Computed values

## 4H-silicon carbide, Au_Si center, lowest formation energy configuration for each q
DD-r2SCAN results
remark: not checked against measurements
V_rel (q = +1, E_F = VBM): 8.2 Å3
charge-state +1 relaxation volume, Fermi level pinned to the conduction band edge: 8.7 Å3
∂E^f/∂ε_biax, (001) plane, tensile ε > 0, q = +1, E_F = VBM: -218 meV/%
lowest slope of formation energy vs. tensile strain among defect orientations, uniaxial stress along [100], charge +1, Fermi level at the valence band maximum: -132 meV/%
maximum strain derivative of the defect formation energy over orientations, uniaxial tension along [100], charge state +1, Fermi level at the VBM: -64 meV/%